Q: What does DFT (r2SCAN) give for Fr2CuH3 (C2/c)?
A: The electron DOS mass mde is 0.70 m0, the 300 K effective density of conduction-band states NC is 1.5e+19 cm^-3, the spacing of the two lowest CBs is 1.36 eV, the hole effective mass mp* is 2.8 m0, the DOS effective mass m*_DOS (holes) is 8.3 m0 and the effective DOS Nv (T = 300 K) is 6e+20 cm^-3.

Q: What does r2SCAN+U give for Li₂CrF₆ (P2₁/c, No. 14)?
A: The electron DOS mass mde is 14 m0, the 300 K effective density of conduction-band states NC is 1.4e+21 cm^-3, the spacing of the two lowest conduction bands in the spin channel of the CBM is 0.00 eV, the spin splitting between the conduction band edges is 1.52 eV, the hole effective mass mp* is 16 m0 and the DOS effective mass m*_DOS (holes) is 11 m0.

Task: estimate the r2SCAN+rVV10 result for HgCdCl₂ (R-3m, No. 166).
Answer: electron DOS mass mde 0.35 m0, 300 K effective density of conduction-band states NC 5.2e+18 cm^-3, spacing of the two lowest CBs 2.55 eV, hole effective mass mp* 0.93 m0, DOS effective mass m*_DOS (holes) 3.4 m0 and effective DOS Nv (T = 300 K) 1.6e+20 cm^-3

Q: What does DFT (r2SCAN) give for KCuRe₂O₈ (P-3, No. 147)?
A: The electron DOS mass mde is 4.7 m0, the 300 K effective density of conduction-band states NC is 2.6e+20 cm^-3, the spacing of the two lowest CBs is 0.16 eV, the hole effective mass mp* is 26 m0, the DOS effective mass m*_DOS (holes) is 24 m0 and the effective DOS Nv (T = 300 K) is 3e+21 cm^-3.

Q: What does DFT (r2SCAN) give for MnSc2NpO8 (Cmmm)?
A: The electron DOS mass mde is 2.4 m0, the 300 K effective density of conduction-band states NC is 9.3e+19 cm^-3, the spacing of the two lowest conduction bands in the spin channel of the CBM is 0.00 eV, the hole effective mass mp* is 23 m0, the DOS effective mass m*_DOS (holes) is 13 m0 and the effective DOS Nv (T = 300 K) is 1.2e+21 cm^-3.

Task: estimate the DFT (r2SCAN) result for Zr₂Pt₂GaSb (I-42d, No. 122).
Answer: electron DOS mass mde 1.6 m0, 300 K effective density of conduction-band states NC 5.2e+19 cm^-3, spacing of the two lowest CBs 0.00 eV, hole effective mass mp* 1.2 m0, DOS effective mass m*_DOS (holes) 3.7 m0 and effective DOS Nv (T = 300 K) 1.8e+20 cm^-3

Q: What does r2SCAN+rVV10 give for Rb₄BiNp₃S₈ (R-3m, No. 166)?
A: The electron DOS mass mde is 0.70 m0, the 300 K effective density of conduction-band states NC is 1.5e+19 cm^-3, the spacing of the two lowest conduction bands in the spin channel of the CBM is 0.00 eV, the spin splitting between the conduction band edges is 0.24 eV, the hole effective mass mp* is 1.7 m0 and the DOS effective mass m*_DOS (holes) is 2.4 m0.

Task: estimate the DFT (r2SCAN) result for Ba₂RhNbO₆ (Fm-3m, No. 225).
Answer: electron DOS mass mde 3.9 m0, 300 K effective density of conduction-band states NC 1.9e+20 cm^-3, spacing of the two lowest CBs 0.00 eV, hole effective mass mp* 2.4 m0, DOS effective mass m*_DOS (holes) 12 m0 and effective DOS Nv (T = 300 K) 1e+21 cm^-3